Within r2SCAN on HSE06 geometries, the Ca-C pair (Ca_Al–C_Al) in alpha-aluminium oxide (R-3c, no. 167) (charge -3, spin 1/2, about C1 symmetry) is found to have a total aluminum spin population of 0.04 electrons, a total carbon spin population of 0.74 electrons, a total calcium spin population of 0.00 electrons and a total oxygen spin population of 0.23 electrons.
Substitutional Cr on the Al site in wurtzite aluminium nitride (charge +2, spin 1/2, about Cs symmetry) was studied in DD-PBE0 on HSE06 geometries, where its total aluminum spin population equals 0.04 electrons, its total chromium spin population equals 1.08 electrons and its total nitrogen spin population equals -0.12 electrons.